Computed values

[hybrid DFT (HSE06)] zincblende AlAs in F-43m, interstitial Li atom, in the most stable geometry along its diffusion pathway (remark: not checked against measurements): isotropic principal value of the elastic dipole (positive if it expands the crystal) (charge +1, Fermi level at the valence band top) = 3.1 eV
[hybrid DFT (HSE06)] diamond-cubic Ge, substitutional W impurity, lowest formation energy configuration for each q: isotropic principal value of the elastic dipole (positive if it expands the crystal) (charge 0) = 2.2 eV
[RPBE] fcc Pt, substitutional Mo impurity (remark: the same calculation in PBEsol missed its lab check): isotropic principal value of the elastic dipole (positive if it expands the crystal) = -0.9 eV
[DFT (r2SCAN)] zincblende GaP, defect pair of a Ga monovacancy and an Al substitutional on Ga, in the most stable geometry along its diffusion pathway (remark: a rival form or path lies close; not checked against measurements): isotropic principal value of the elastic dipole (positive if it expands the crystal) (charge -3, Fermi level at the valence band top) = -6.0 eV
[DFT (PBEsol)] rocksalt TaC in Fm-3m, Si substitutional on Ta (remark: not checked against measurements): isotropic principal value of the elastic dipole (positive if it expands the crystal) = -7.1 eV
[DFT (r2SCAN)] zinc-blende SiGe in F-43m, interstitial Ge, an ordered alloy, in its lowest form at each charge (remark: not checked against measurements): isotropic principal value of the elastic dipole (positive if it expands the crystal) (charge +2, Fermi level at the valence band top) = 10.6 eV
[DFT (PBEsol)] rock-salt TiC in Fm-3m, Ru on Ti's site (remark: not checked against measurements): isotropic principal value of the elastic dipole (positive if it expands the crystal) = -2.2 eV
[DFT (r2SCAN)] cubic W in Im-3m, substitutional Ta impurity (remark: the same calculation in PBEsol missed its lab check): isotropic principal value of the elastic dipole (positive if it expands the crystal) = 3.2 eV
[DD-r²SCAN] 3C-SiC in F-43m, Mo substitutional on Si, lowest formation energy configuration for each q (remark: not checked against measurements): isotropic principal value of the elastic dipole (positive if it expands the crystal) (charge +2, Fermi level at the valence band top) = 7.3 eV
[RPBE] fcc Ir in Fm-3m, Cd on Ir's site (remark: the same calculation in PBEsol missed its lab check): isotropic principal value of the elastic dipole (positive if it expands the crystal) = 9.2 eV
[DFT (PBEsol)] Ag in Fm-3m, Cd on Ag's site (remark: this method missed its lab check): isotropic principal value of the elastic dipole (positive if it expands the crystal) = 2.0 eV
[RPBE] rock-salt TiN in Fm-3m, P on Ti's site (remark: not checked against measurements): isotropic principal value of the elastic dipole (positive if it expands the crystal) = -2.7 eV
[DFT (r2SCAN)] B2 NiAl, Mn substitutional on Ni (remark: not checked against measurements): isotropic principal value of the elastic dipole (positive if it expands the crystal) = 5.3 eV
[DFT (r2SCAN)] diamond cubic Si in Fd-3m, interstitial Fe, in the lowest form on its migration path (remark: this method missed its lab check): isotropic principal value of the elastic dipole (positive if it expands the crystal) (charge 0) = 0.1 eV
[hybrid DFT (HSE06)] periclase (MgO), C substitutional on O, lowest formation energy configuration for each q (remark: not checked against measurements): isotropic principal value of the elastic dipole (positive if it expands the crystal) (charge -2, Fermi level at the valence band top) = 16.5 eV
[DFT (PBEsol)] cubic Au in Fm-3m, substitutional Ag impurity (remark: this method missed its lab check): isotropic principal value of the elastic dipole (positive if it expands the crystal) = -0.5 eV
[RPBE] fcc Ni, substitutional W impurity (remark: this method missed its lab check): isotropic principal value of the elastic dipole (positive if it expands the crystal) = 4.9 eV
[DFT (r2SCAN)] CaF2-type NiSi2, Ni-on-Si antisite defect (remark: not checked against measurements): isotropic principal value of the elastic dipole (positive if it expands the crystal) = -7.6 eV
[hybrid DFT (HSE06)] diamond (C), substitutional As impurity, lowest formation energy configuration for each q: isotropic principal value of the elastic dipole (positive if it expands the crystal) (charge +1, Fermi level at the valence band top) = 31.8 eV
[DFT (PBEsol)] beta-Si3N4, interstitial Au atom, in the most stable geometry along its diffusion pathway (remark: not checked against measurements): isotropic principal value of the elastic dipole (positive if it expands the crystal) (charge -1, Fermi level at the valence band top) = 6.9 eV
[DFT (r2SCAN)] body-centered cubic Mo, substitutional vanadium impurity (remark: the same calculation in PBEsol missed its lab check): isotropic principal value of the elastic dipole (positive if it expands the crystal) = -4.1 eV
[RPBE] CsCl-type RuAl, Ir substitutional on Ru (remark: not checked against measurements): isotropic principal value of the elastic dipole (positive if it expands the crystal) = 0.0 eV
[DFT (r2SCAN)] rocksalt ZrN in Fm-3m, interstitial H atom, in the most stable geometry along its diffusion pathway (remark: not checked against measurements): isotropic principal value of the elastic dipole (positive if it expands the crystal) = 4.8 eV
[DFT (PBEsol)] alpha-CaF2, interstitial H atom, in the most stable geometry along its diffusion pathway (remark: a rival form or path lies close; not checked against measurements): isotropic principal value of the elastic dipole (positive if it expands the crystal) (charge -1, Fermi level at the valence band top) = 4.2 eV
[DD-r²SCAN] cubic GaAs, interstitial O atom, lowest formation energy configuration for each q: isotropic principal value of the elastic dipole (positive if it expands the crystal) (charge -2, Fermi level at the valence band top) = 3.6 eV
[DFT (r2SCAN)] L12 Al3Sc, Sb substitutional on Sc (remark: not checked against measurements): isotropic principal value of the elastic dipole (positive if it expands the crystal) = 6.0 eV
[DFT (r2SCAN)] cubic BN, Zn substitutional on B, lowest formation energy configuration for each q (remark: not checked against measurements): isotropic principal value of the elastic dipole (positive if it expands the crystal) (charge -1, Fermi level at the valence band top) = 24.3 eV
[DFT (r2SCAN)] fluorite-type CoSi2 in Fm-3m, P on Co's site (remark: not checked against measurements): isotropic principal value of the elastic dipole (positive if it expands the crystal) = 8.0 eV
[DFT (r2SCAN)] Ta in Im-3m, In on Ta's site (remark: the same calculation in PBEsol missed its lab check): isotropic principal value of the elastic dipole (positive if it expands the crystal) = 3.7 eV
[RPBE] cubic Al in Fm-3m, substitutional Si impurity (remark: the same calculation in PBEsol missed its lab check): isotropic principal value of the elastic dipole (positive if it expands the crystal) = -1.1 eV
[RPBE] fcc Rh, substitutional Pt impurity (remark: the same calculation in PBEsol missed its lab check): isotropic principal value of the elastic dipole (positive if it expands the crystal) = 2.3 eV